Computed values

trigonal Zr2TiS3Se3 in P3m1; r2SCAN+rVV10; bulk modulus 37 GPa
rhombohedral Sc3SbSe2Te4 in R3m; SevenNet-l3i5+D3(BJ) (machine-learned potential); bulk modulus 39 GPa
Pb4Cd2SeS3Te2 in Cm; AM05 (remark: doubtful: it includes the strain energy of another functional's geometry); energy of mixing from Pb2CdSe2Te and Pb2CdS2Te in the P3m1 structure 4.548 meV/atom
wurtzite-kesterite Cu2ZnSiS4, under uniaxial strain of -2% in the [100] direction; HSE06; theoretical band gap 3.13 eV; vs experiment: unstrained Cu2ZnSiS4 (wurtz-stannite, Pmn21): band gap 2.99 eV (indirect, E perpendicular to c, extrapolated to 0 K)
tetragonal AlHf4N4 in I4/m; PBEsol (remark: without LO-TO splitting); highest zone-center phonon 564 cm⁻¹
monoclinic CaZnP in C2/m; PBEsol; volume 20.5 Å³ per atom
trigonal HgMnSeTe in P3m1; PBEsol (remark: not the ground state); volume 29.3 Å³ per atom
tetragonal Zn2IBr3 in P-4m2; r2SCAN; density 5.087 g/cm³; mean distance to the nearest neighbour 2.968 Å; lattice constant a 4.858 Å; lattice constant c 6.881 Å; mean distance from the Zn site to its 8 nearest neighbours 2.977 Å